Calculations on the recoil ejection of MgF4 from the surface of initially bare MgO(100), with O replaced by 2 F at 11.4 per nm² (kick along the outward normal to the group MgF4 as a whole with ligands that it shared with its neighbours, which has 1 Mg-F and 7 F-Mg bonds to the surface and whose Mg lies 0.45 Å below the highest atom, 1.41 nm² cell at 0 K) with r²SCAN yield a mean Bader charge of the Mg bonded to it (before the kick) of 1.70 e.
With rev-vdW-DF2//r²SCAN+rVV10, we obtain for the reaction O-SiHCl2* + O3 → O-SiCl2(OOOH)* (oxidant's insertion; following O-H* + SiHCl3 → O-SiHCl2* + HCl; the grafted Si is bonded to one O of the surface) on hydroxylated (101) surface of α-cristobalite SiO2, 4.9 OH nm⁻², all single silanols (1.63 nm² cell) (remark: not checked against measurements; its electronic state is in doubt; one determinant describes ozone poorly) an activation barrier (from the adsorbed state) of 0.36 eV, a transition-state energy (relative to the separated reactants) of 0.13 eV, a reverse barrier of 3.32 eV and an overall barrier (largest rise from any state to a later one) of 0.36 eV.
With r²SCAN on HSE06 geometries, we obtain for substitutional C on the N site complexed with substitutional O on the N site in h-BN (at the measured lattice, charge +1, spin 1/2, about Cs symmetry) a net spin on all the B atoms of 0.11 electrons, a net spin on all the C atoms of 0.57 electrons, a net spin on all the N atoms of 0.31 electrons and a net spin on all the O atoms of 0.01 electrons.
With r²SCAN+rVV10, we obtain for the reaction SiHCl3(g) → SiHCl2* + Cl* (dissociative adsorption; SiHCl2 goes to the Ge atom and Cl to the Ga atom) at the two atoms of one dimer (bare Ge and bare Ga) on otherwise H-terminated Ge(001)-(2×1) (2.56 nm² cell) a zero-point correction to the activation barrier (from the adsorbed state) of -0.03 eV, a zero-point correction to the transition-state energy (relative to the separated reactants) of -0.01 eV, a zero-point correction to the adsorption energy before reaction of 0.01 eV and a zero-point correction to the reaction energy (from the separated reactants to the product) of -0.01 eV.
With PBEsol + harmonic transition-state theory on rescaled r²SCAN geometries and vibrations, we obtain for N migration by the interstitial mechanism in NiSi2 (space group Fm-3m) (remark: not checked against measurements) a log10 of the diffusivity in m²/s (100 °C) of -10.0, a log10 of the diffusivity in m²/s (400 °C) of -8.3, a log10 of the diffusivity in m²/s (800 °C) of -7.7, an activation energy of diffusion (Arrhenius slope at 400 °C) of 0.26 eV and a log10 of the diffusion prefactor D0 in m²/s (400 °C) of -6.3.
Calculations on polar o-ZrO2 with 12.5% of the cations replaced by Sc and 3.12% of the O sites left vacant as compensation ((111) film at 0% biaxial strain, one quasi-random Zr28Sc4O62 cell) with r²SCAN (remark: not checked against measurements; the polar phase is strongly distorted) yield a mean static permittivity (at fixed strain) of 30.1, a static permittivity normal to the film (at fixed strain) of 29.2, a mean optical permittivity of 4.92, a static permittivity along the long axis a (at fixed strain) of 21.6, a static permittivity along b (at fixed strain) of 27.9 and a static permittivity along the polar axis c (at fixed strain) of 40.9.
Calculations on neutral hydrolysis of the Si–O bond in the Ti silicate model cluster Si(OH)3-OTi(OH)3 in water (3 further explicit waters, in pure water, associative path) with ωB97M-V/SMD//B3LYP-D4 (remark: this method missed its lab check; the change with temperature is unreliable; the metal has fewer neighbors than in many solids, so may react far more easily than its film; the metal may hold too few waters; forms with a further bridge, which can be much lower, were left out) yield a Gibbs energy barrier at 80 °C (largest rise from the reactants or any minimum reached first) of 65.3 kJ/mol, a log10 of the Eyring rate per bond in s⁻¹ (80 °C, in pure water) of 3.2, a Gibbs energy barrier at 160 °C (largest rise from the reactants or any minimum reached first) of 81.1 kJ/mol and a log10 of the Eyring rate per bond in s⁻¹ (160 °C, in pure water) of 3.2.
With ωB97M-V/SMD//B3LYP-D4, we obtain for the aqueous cleavage of the Zn-O bond of Zn(OH)(H2O)2-OZn(OH)(H2O)2 (a cluster model of an oxide of In, Ga, Zn or Sn, such as IGZO or ITO) by NH2OH (by its O) (3 further explicit waters, etchant at 1 mol/L, a path on which the metal first binds the new group) (remark: this method missed its lab check; the metal has fewer neighbors than in many solids, so may react far more easily than its film; the metal may hold too few waters; ωB97M-V's barriers on metals are below measured ones; forms with a further bridge, which can be much lower, were left out) a Gibbs energy barrier at 25 °C (largest rise from the reactants or any minimum reached first, even off the path) of 36.2 kJ/mol and a log10 of the Eyring rate per bond in s⁻¹ (25 °C, 1 mol/L of etchant) of 6.5.
With r²SCAN+rVV10//rev-vdW-DF2, we obtain for RhCl(CO)2(ads) on CH3-precovered Rh(211) with a CH3 areal density of 7.5 × 10^14 cm⁻² (1.07 nm² cell) (remark: the same calculation in rev-vdW-DF2 missed its lab check on clean surfaces; the layer rearranges into a higher form than its reference, and a lower one may exist; the slab's lower magnetic state isn't used) an adsorption energy (negative if bound) of -2.60 eV.
Calculations on a recoiling Al atom in AlSb (space group F-43m) (bonded to 4 Sb, 144-atom cell at 0 K, kicked about 3° off [-1-1-1], 68° from pointing at a bonded neighbour, on a line that passes 2.3 Å from the Sb atom 4.6 Å ahead, one trajectory after a recoil of 24.8 eV) with PBEsol on r²SCAN geometries (remark: not checked against measurements) yield a potential energy over the perfect crystal's (at the trajectory's highest frame) of 20.00 eV.
Calculations on antisite Ga on the As sublattice in cubic AsGa (net spin 3 μB at charge +1 and 2 μB at charge 0) with DD-r²SCAN (remark: the spin is unsure; from an extrapolated curve; such barriers missed their lab check, and real ones can be far lower) yield a classical capture barrier from the configuration-coordinate curves (electron capture at charge +1) of 0.71 eV.
Calculations on a Ga atom (bonded to 4 O at 1.83 to 1.93 Å) (the higher in coupling of 2 such) in amorphous In-Ga-Zn oxide (In:Ga:Zn = 2:3:1) (defect-free, quenched sample 4) with LAK on r²SCAN geometries (remark: such values missed their lab check; a learned potential made the glass) yield a quadrupole coupling C_Q of ⁷¹Ga of 17.0 MHz.
With LAK on r²SCAN geometries, we obtain for an O atom (bonded to 2 In and 1 Zn; 3.86 Å from the defect) at an O vacancy (charge 0; the missing O was bonded to 1 In, 1 Ga and 2 Zn; nearest metals Ga at 1.5 Å, Zn at 1.7 Å, Zn at 2.1 Å, In at 2.4 Å and Zn at 3.4 Å) in amorphous In-Ga-Zn oxide (In:Ga:Zn = 4:2:3) (remark: such values missed their lab check; a learned potential made the glass) a quadrupole coupling C_Q of ¹⁷O of 5.42 MHz.
With BEEF-vdW on rescaled rev-vdW-DF2 geometries, we obtain for inward diffusion of N at the Si/Ti-terminated C54-TiSi2(131) surface (axes a < b < c, the most weakly bound atom of an adsorbed layer of 9.5 N atoms/nm² (7 per cell), with the others left on the surface, from its most stable site up to 2.15 Å deep to that 2.15 to 4.3 Å deep) (remark: not checked against measurements; the layer reconstructs the surface, and other reconstructions may be lower) an overall barrier (without zero-point energy) of 2.06 eV.
Calculations on an H atom (neighbours Ga at 1.67 Å (which has 3 O), Ga at 1.69 Å (3 O); nearest O at 2.50 and 2.61 Å) at an O vacancy holding one H (charge +1; as H on metal; the missing O was bonded to 2 Ga; nearest metals Ga at 1.8 Å, Ga at 2.0 Å, Ga at 2.7 Å, In at 3.3 Å and In at 3.6 Å) in amorphous indium-gallium oxide (1:2 In:Ga) with LAK on r²SCAN geometries (remark: such values missed their lab check, which had only other elements; a learned potential made the glass) yield a quadrupole coupling C_Q of ²H of 0.091 MHz and a field-gradient asymmetry η of 0.23.
Calculations on the step Ir(acac)(CO)2* → Ir(CO)2* + acac* on an Ir(211) slab carrying 7.7 preadsorbed CO per nm² (1.82 nm² cell, acac: acetylacetonate) with r²SCAN+rVV10//rev-vdW-DF2 (remark: the same calculation in rev-vdW-DF2 missed its lab check on clean surfaces' barriers; an adsorbed state may be short-lived; it may split as it lands) yield an activation barrier from the adsorbed reactant of 0.26 eV.
With rev-vdW-DF2//r²SCAN+rVV10, we obtain for the reaction GaH(g) + H* → GaH2* (insertion in a surface bond) at a surface N atom on AlN(000-1) with adsorbed H (H on three top atoms in four, 1.00 nm² cell) (remark: not checked against measurements) an adsorption energy before reaction (negative if bound) of -1.34 eV and a reaction energy (from the separated reactants to the product) of -1.40 eV.
With RPBE//r²SCAN+rVV10, we obtain for the etch step (*N)2(*NH)GaBr → the surface without it + GaBr(g) (GaBr leaving; once the site has reacted with 1 HBr) on clean GaN(10-10) (0.99 nm² cell) (remark: not checked against measurements; a higher saddle may lie on the way; a spin crossing wasn't calculated; it's only for a move to another site; the saddle covers only part of the step; the saddle may be that of another motion) an activation barrier of 2.84 eV, a reverse barrier (from the adsorbed products) of 0.16 eV and an overall barrier (largest rise from any state to a later one, desorption included) of 4.88 eV.
With r²SCAN, we obtain for a Ga atom (bonded to 5 O; 2.94 Å from the defect) at an O vacancy with one H 2.9 Å away (charge -1; as H on metal; the missing O was bonded to 3 Ga; the metals nearest to the vacant site are Ga at 1.3 Å, Ga at 1.6 Å, Ga at 2.6 Å, Ga at 3.5 Å and Ga at 3.5 Å) in amorphous Ga2O3 (remark: not checked against measurements; a learned potential made the glass; metals trap two of the electrons; without the cell's charged background, about 0.2 eV higher per unit of positive charge; with the core hole its sign may differ) an initial-state Ga 1s binding-energy shift (relative to its element's mean in the defect-free film) of -0.24 eV and an initial-state Ga 1s binding-energy shift (relative to the same atom without the defect) of -0.07 eV.
Calculations on substitutional La on the C site in 4H-CSi (space group P63mc, #186) (4H polytype, hexagonal (h) C site, charge +3, La relaxed off the site, no free-carrier scattering, 1e20 defects/cm³) with HSE06 (partly with r²SCAN force constants) + T-matrix and Boltzmann transport (remark: the same calculation in r2SCAN missed its lab check on dopants that give free carriers; the defect's scattering is probably a little low; from a small supercell, whose images affect the defect strongly) yield a mean phonon-defect scattering rate (2 THz) of 6.0 ns⁻¹, a mean phonon-defect scattering rate (3 THz) of 710 ns⁻¹, a mean phonon-defect scattering rate (4 THz) of 240 ns⁻¹, a mean phonon-defect scattering rate (6 THz) of 120 ns⁻¹, a mean phonon-defect scattering rate (8 THz) of 230 ns⁻¹ and a mean phonon-defect scattering rate (12 THz) of 210 ns⁻¹.
With r²SCAN, we obtain for the Ga vacancy at the P core of the 30° Shockley partial in GaP (space group F-43m) (Burgers vector 1/6⟨112⟩, line along ⟨110⟩, glide plane (111), core structure: glide set, with its core atoms paired along the line, one defect per 15.4 Å of line) (remark: this method missed its lab check in Si; includes the potential of a charged line, which depends on the cell; a neighbour fills the vacancy at the core or in the bulk) a binding energy to the dislocation (positive if they attract, Fermi level at mid-gap, charge -1 at the core and -2 in the bulk) of 1.14 eV, a binding energy to the dislocation (positive if they attract, charge +1) of 1.27 eV, a binding energy to the dislocation (positive if they attract, charge -1) of 1.48 eV, a binding energy to the dislocation (positive if they attract, charge -2) of 1.36 eV and a binding energy to the dislocation (positive if they attract, charge -3) of 1.27 eV.
With HSE06, we obtain for substitutional In on the Hf site complexed with substitutional Zr on the Hf site in monoclinic HfO2 (space group P21/c, #14) (charge +1, spin 1, about C1 symmetry, nucleus: O with 2 Hf at 2.07 to 2.11 Å and 1 O at 2.32 Å, 2.98 Å from the atom with the most spin) a net p spin on the atom (in its PAW sphere) of 0.516 electrons.
With HSE06 on r²SCAN geometries, we obtain for GaAlAs2 (space group P-4m2) in which Zn replaces 6.25% of the Ga atoms (6.8×10²⁰ cm⁻³) (ordered alloy, periodic array of neutral dopants, at the undoped r2SCAN lattice, no spin-orbit coupling) (remark: not checked against measurements) a shift of the valence band edge on doping (aligned at the host's cores) of 0.108 eV, a spectral weight kept by the valence band edge of 98 %, a share of the valence band edge on Zn of 1.8 %, a shift of the conduction band edge on doping (aligned at the host's cores) of 0.080 eV, a spectral weight kept by the conduction band edge of 94 % and a share of the conduction band edge on Zn of 0.7 %.
With HISS, we obtain for interstitial H in amorphous In-Hf oxide (In:Hf = 5:1) (155-atom sample no. 6, Fermi level at the conduction band minimum, against ½H2) (remark: a learned potential made the glass; not checked against measurements) a formation energy at the most stable site (charge +1) of -1.11 eV and a formation energy at the most stable site (charge -1, counting only the hydride at -1) of 0.47 eV.
Calculations on the band of the O-C stretch of CH3 bonded to O (one mode per cell) at the reacting site before the step OMe* → O* + CH3* (earlier: OMe is adsorbed alone) on bare (110)-oriented Mo (1.1 nm² cell) with rev-vdW-DF2 (remark: such values missed their lab check in r2SCAN+rVV10) yield a harmonic wavenumber of 973 cm-1.
With ωB97M-V/SMD//B3LYP-D4, we obtain for TS1 for Si-Ge cleavage of SiH2(GeH3)-GeH3 (SiGe cluster model) by aqueous F⁻ (2 further explicit waters, etchant at 1 mol/L, associative path; at this point: Si-F forms) a Si-Ge Wiberg bond order (bond to the leaving group) of 0.98, an intrinsic atomic orbital charge on the central Si of 0.42 e, an intrinsic atomic orbital charge on the leaving Ge of 0.22 e and a Si-F Wiberg bond order (forming bond) of 0.11.
With r²SCAN on HSE06 geometries, we obtain for substitutional N on the O site complexed with substitutional Si on the Y site in cubic O3Y2 (charge +3, spin 1/2, on the Y site with 6 O at a mean 2.28 Å, about C1 symmetry, nucleus: O with 1 N at 1.38 Å and 3 Y at 2.30 to 2.55 Å, 1.38 Å from the atom with the most spin) (remark: in a test radical the isotropic part was over 25% off the all-electron value) an isotropic ¹⁷O hyperfine coupling a of -32.5 MHz and an axial ¹⁷O hyperfine coupling b (A∥ = a + 2b) of -34.4 MHz.
Calculations on an O atom (bonded to 4 Zn; 2.77 Å from the defect) at interstitial H (charge -1; as H on metal; nearest metals Zn at 1.7 Å, In at 1.9 Å, In at 2.8 Å, Zn at 2.8 Å and Zn at 2.9 Å) in amorphous indium-zinc oxide (1:5 In:Zn) with HSE06 on r²SCAN geometries (remark: such values missed their lab check; a learned potential made the glass; usually not the lowest form at this charge) yield a quadrupole coupling C_Q of ¹⁷O of 2.12 MHz.
Calculations on the gas-phase dissociation GaMe2(iPr-amd) → GaMe(iPr-amd) + CH3 (iPr-amd: N,N'-diisopropylacetamidinato) with ωB97M-V//ωB97X-D3(BJ) (remark: not checked against measurements) yield a bond dissociation energy at 0 K of 3.36 eV.
With rev-vdW-DF2, we obtain for Me-amd adsorbed on Ru(10-15) precovered with 17.7 Si per nm² (1.69 nm² cell, Me-amd: N,N'-dimethylacetamidinate) (remark: this method missed its lab check on clean surfaces; the surface itself rearranges; the layer rearranges into a lower form than its reference; the layer is metastable; the clean surface's cell may differ in width) a change in adsorption energy from the clean surface (positive if weaker) of 0.71 eV.
With TASK, we obtain for a P vacancy near the interface of Al2O3 on In-terminated InP(001) (2.0 Å into the InP from interface 1, the upper cation-terminated (001) face of InP against Al2O3) (remark: one site in one model; one charge is only metastable; includes a wider rearrangement of the stack; the same calculation in HSE06 missed its lab check) a transition level above valence band of InP (+3/+1) of -0.28 eV and a transition level above valence band of InP (+2/+1) of -0.68 eV.
With rev-vdW-DF2, we obtain for an ordered monolayer of the sulfonic acid C18H38O3S (R-SO3H → RSO3* + ½ H2, R = octadecyl) on clean NiAl(110) (3.46 molecules per nm², 2 per cell) a number of gauche bonds in the tails of 0 per cell, a mean number of bonds to the surface of 2 per molecule and a mean bond length from the molecule's O to the surface's Al of 1.92 Å.